Simulation summary

crystal  space group  case  theory  remark  result
Cu  #225  pair of substitutional Ru and P atoms on the Cu sublattice, 108-site cell, d_pair = 4.43 Å, site-to-site distance 4.37 Å, 2 host neighbors in common  r2SCAN  this method missed its lab check on indium's pairs in Cu and Ag  binding energy of the complex (positive if association is favoured) 0.059 eV
one Al atom on free-standing graphene with a single C vacancy  -  -  RPBE on r²SCAN+rVV10 geometries  the same calculation in r2SCAN+rVV10 missed its lab check  binding energy at the global-minimum site with respect to the free atom, positive if bound 4.90 eV; ETS (through-sheet penetration, free atom = 0) -3.16 eV; ΔE_min (ref. adatom on pristine sheet) -4.25 eV; ΔETS for passing through the sheet (ref. adatom on pristine sheet) -2.51 eV
Al  #225  W_Al-N_i pair, 108-site cell, 2.08 Å separation, no common host neighbours, N with 3 Al neighbours  r2SCAN  not checked against measurements; the interaction reaches far, so further shells and periodic images may matter  binding energy of the complex (positive if association is favoured) -0.813 eV
Pt adatom on free-standing O-doped 1H-MoS2 monolayer (one upper-face S replaced by O)  -  -  r²SCAN+rVV10  this method missed its lab check  binding energy at the global-minimum site with respect to the free atom, positive if bound 3.12 eV; ETS (through-sheet penetration, free atom = 0) 1.79 eV; energy relative to bulk Pt at its deepest site 2.99 eV; E_f of the penetration transition state (μ_Pt = bulk Pt) 7.90 eV; ΔE_min (ref. adatom on pristine sheet) 0.00 eV; ΔETS for passing through the sheet (ref. adatom on pristine sheet) 4.91 eV
single calcium adatom on suspended monolayer MoS2 (1H polytype) without defects  -  -  r²SCAN+rVV10  this method missed its lab check  binding energy at the global-minimum site with respect to the free atom, positive if bound 1.76 eV; ETS (through-sheet penetration, free atom = 0) 4.69 eV; energy relative to bulk Ca at its deepest site 0.47 eV; E_f of the penetration transition state (μ_Ca = bulk Ca) 6.92 eV
one In atom on free-standing graphene with a divacancy whose 4 rim atoms are replaced by O  -  -  HSE06+rVV10 on r²SCAN+rVV10 geometries  the same calculation in r2SCAN+rVV10 missed its lab check  binding energy at the global-minimum site with respect to the free atom, positive if bound 1.21 eV; ETS (through-sheet penetration, free atom = 0) 1.79 eV; ΔE_min (ref. adatom on pristine sheet) -0.27 eV; ΔETS for passing through the sheet (ref. adatom on pristine sheet) 2.73 eV
free-standing monolayer 1T-PtSe2 with one Pt vacancy and one adsorbed In atom  -  -  r²SCAN+rVV10  this method missed its lab check; a much deeper state that heals the lattice may be missing; a lower state that displaces an atom of the sheet isn't counted  binding energy at the global-minimum site with respect to the free atom, positive if bound 2.87 eV; energy relative to bulk In at its deepest site -0.22 eV; ΔE_min (ref. adatom on pristine sheet) -1.14 eV
Mo  Im-3m  Ti-N pair (Ti on Mo's site and interstitial N), 108-site supercell, 1.89 Å apart, sharing 4 host neighbours, N beside 5 Mo  r2SCAN  not checked against measurements; the interaction reaches far, so further shells and periodic images may matter  binding energy of the complex (positive if association is favoured) 0.610 eV
Sb adatom on free-standing 1H-MoS2 monolayer with a MoS_6 vacancy, one Mo removed with all six nearest S  -  -  RPBE on r²SCAN+rVV10 geometries  the same calculation in r2SCAN+rVV10 missed its lab check; the empty opening is metastable  binding energy at the global-minimum site with respect to the free atom, positive if bound 6.18 eV; ΔE_min (ref. adatom on pristine sheet) -6.38 eV
one Zn atom on free-standing monolayer 1T-HfS2 with one S vacancy in the upper face  -  -  HSE06+rVV10 on r²SCAN+rVV10 geometries  the same calculation in r2SCAN+rVV10 missed its lab check  binding energy at the global-minimum site with respect to the free atom, positive if bound 1.16 eV; ETS (through-sheet penetration, free atom = 0) 0.93 eV; ΔE_min (ref. adatom on pristine sheet) -0.97 eV; ΔETS for passing through the sheet (ref. adatom on pristine sheet) 1.13 eV
Ir  Fm-3m  Ti-N pair (Ti on Ir's site and interstitial N), 108-site supercell, 1.87 Å apart, sharing no host neighbours, N beside 3 Ir  r2SCAN  not checked against measurements  binding energy of the complex (positive if association is favoured) 0.346 eV
one Au atom on free-standing monolayer h-BN with a single B vacancy whose 3 rim atoms are replaced by O  -  -  rev-vdW-DF2 on r²SCAN+rVV10 geometries  the same calculation in r2SCAN+rVV10 missed its lab check  binding energy at the global-minimum site with respect to the free atom, positive if bound 0.37 eV; ETS (through-sheet penetration, free atom = 0) 2.89 eV; ΔE_min (ref. adatom on pristine sheet) 0.00 eV; ΔETS for passing through the sheet (ref. adatom on pristine sheet) 3.26 eV
1H-WS2 monolayer, free-standing, with one top-side S point vacancy and one Ta atom  -  -  RPBE on r²SCAN+rVV10 geometries  the same calculation in r2SCAN+rVV10 missed its lab check  binding energy at the global-minimum site with respect to the free atom, positive if bound 4.91 eV; ETS (through-sheet penetration, free atom = 0) -1.06 eV; ΔE_min (ref. adatom on pristine sheet) -3.36 eV; ΔETS for passing through the sheet (ref. adatom on pristine sheet) 0.49 eV
lone iron adatom on suspended monolayer 1H-MoSe2 with a molybdenum monovacancy  -  -  rev-vdW-DF2 on r²SCAN+rVV10 geometries  the same calculation in r2SCAN+rVV10 missed its lab check  binding energy at the global-minimum site with respect to the free atom, positive if bound 8.49 eV; ΔE_min (ref. adatom on pristine sheet) -6.63 eV
one Al atom on free-standing monolayer 1H-MoS2 with two neighbouring S vacancies in the upper face  -  -  HSE06+rVV10 on r²SCAN+rVV10 geometries  the same calculation in r2SCAN+rVV10 missed its lab check  binding energy at the global-minimum site with respect to the free atom, positive if bound 3.16 eV; ETS (through-sheet penetration, free atom = 0) -0.50 eV; ΔE_min (ref. adatom on pristine sheet) -1.48 eV; ΔETS for passing through the sheet (ref. adatom on pristine sheet) 1.18 eV
one In atom on free-standing monolayer 1H-MoS2 with one Mo vacancy  -  -  rev-vdW-DF2 on r²SCAN+rVV10 geometries  the same calculation in r2SCAN+rVV10 missed its lab check  binding energy at the global-minimum site with respect to the free atom, positive if bound 4.09 eV; ETS (through-sheet penetration, free atom = 0) -2.91 eV; ΔE_min (ref. adatom on pristine sheet) -2.82 eV; ΔETS for passing through the sheet (ref. adatom on pristine sheet) -1.64 eV
Fe adatom on free-standing O-doped 1H-WS2 monolayer (one upper-face S replaced by O)  -  -  rev-vdW-DF2 on r²SCAN+rVV10 geometries  the same calculation in r2SCAN+rVV10 missed its lab check  binding energy at the global-minimum site with respect to the free atom, positive if bound 1.96 eV; ETS (through-sheet penetration, free atom = 0) 1.29 eV; ΔE_min (ref. adatom on pristine sheet) -0.01 eV; ΔETS for passing through the sheet (ref. adatom on pristine sheet) 3.24 eV
one yttrium atom on an unsupported 1T-phase PtS2 monolayer with one sulfur vacancy on the upper side  -  -  r²SCAN+rVV10  this method missed its lab check  binding energy at the global-minimum site with respect to the free atom, positive if bound 6.82 eV; ETS (through-sheet penetration, free atom = 0) -4.68 eV; energy relative to bulk Y at its deepest site -2.48 eV; E_f of the penetration transition state (μ_Y = bulk Y) -0.34 eV; ΔE_min (ref. adatom on pristine sheet) -1.98 eV; ΔETS for passing through the sheet (ref. adatom on pristine sheet) 0.16 eV
isolated Fe atom on a suspended pristine 1T-PtSe2 monolayer  -  -  r²SCAN+rVV10  this method missed its lab check  binding energy at the global-minimum site with respect to the free atom, positive if bound 3.12 eV; energy relative to bulk Fe at its deepest site 1.76 eV
one Ni atom on suspended single-layer 1H-WS2 with a pair of neighbouring V_S in the upper face  -  -  HSE06+rVV10 on r²SCAN+rVV10 geometries  the same calculation in r2SCAN+rVV10 missed its lab check  binding energy at the global-minimum site with respect to the free atom, positive if bound 3.52 eV; ETS (through-sheet penetration, free atom = 0) 0.66 eV; ΔE_min (ref. adatom on pristine sheet) -1.44 eV; ΔETS for passing through the sheet (ref. adatom on pristine sheet) 2.74 eV
one Pd atom on free-standing pristine graphene, at 4% biaxial tension  -  -  r²SCAN+rVV10  this method missed its lab check  binding energy at the global-minimum site with respect to the free atom, positive if bound 1.79 eV; ETS (through-sheet penetration, free atom = 0) 7.53 eV; energy relative to bulk Pd at its deepest site 2.65 eV; E_f of the penetration transition state (μ_Pd = bulk Pd) 11.97 eV
one Zn atom on suspended single-layer 1H-WSe2 with a pair of neighbouring V_Se in the upper face  -  -  RPBE on r²SCAN+rVV10 geometries  the same calculation in r2SCAN+rVV10 missed its lab check  binding energy at the global-minimum site with respect to the free atom, positive if bound -0.15 eV; ETS (through-sheet penetration, free atom = 0) 3.01 eV; ΔE_min (ref. adatom on pristine sheet) 0.02 eV; ΔETS for passing through the sheet (ref. adatom on pristine sheet) 2.89 eV
one Pd atom on free-standing monolayer 1H-MoSe2 with two Se vacancies, one in each face and as close as they can be  -  -  rev-vdW-DF2 on r²SCAN+rVV10 geometries  the same calculation in r2SCAN+rVV10 missed its lab check  binding energy at the global-minimum site with respect to the free atom, positive if bound 3.94 eV; ETS (through-sheet penetration, free atom = 0) -1.44 eV; ΔE_min (ref. adatom on pristine sheet) -1.77 eV; ΔETS for passing through the sheet (ref. adatom on pristine sheet) 0.73 eV
one Ni atom on free-standing graphene with a six-atom hole (one ring) whose 6 rim atoms are replaced by O  -  -  HSE06+rVV10 on r²SCAN+rVV10 geometries  the same calculation in r2SCAN+rVV10 missed its lab check  binding energy at the global-minimum site with respect to the free atom, positive if bound 0.79 eV; ΔE_min (ref. adatom on pristine sheet) -0.22 eV